formula	case	theory	remark	result
bulk ZnSe (F-43m) in which N substitutes for 6.25% of the Se (N_N = 1.4×10²¹ cm⁻³)	periodic neutral impurities, r2SCAN lattice of the undoped host, spin-orbit coupling neglected	LAK on r2SCAN geometries	not checked against measurements	number of free holes per dopant atom 1
bulk ZnTe (F-43m) in which Li substitutes for 6.25% of the Zn (N_Li = 1.1×10²¹ cm⁻³)	neutral dopants in a periodic supercell, lattice constants fixed at the undoped r2SCAN+rVV10 values, without SOC	HSE06 on r2SCAN geometries	not checked against measurements	number of free holes per dopant atom 1; calculated Eg (undoped host) 2.283 eV
SiGe (F-43m) with Be replacing 3.12% of the Ge atoms (7.3×10²⁰ cm⁻³)	long-range-ordered alloy, regularly spaced neutral dopants, constrained to the pristine r2SCAN cell, no SO coupling	HSE06 on r2SCAN geometries	not checked against measurements	number of free holes per dopant atom 2; calculated Eg (undoped host) 1.091 eV
GaP (F-43m) with Be replacing 3.12% of the Ga atoms (7.7×10²⁰ cm⁻³)	periodic neutral impurities, r2SCAN lattice of the undoped host, spin-orbit coupling neglected	LAK on r2SCAN geometries	not checked against measurements	number of free holes per dopant atom 1
CdTe (F-43m) with Na replacing 1.56% of the Cd atoms (2.3×10²⁰ cm⁻³)	neutral dopants in a periodic supercell, lattice constants fixed at the undoped r2SCAN+rVV10 values, without SOC	r²SCAN	not checked against measurements	number of free holes per dopant atom 1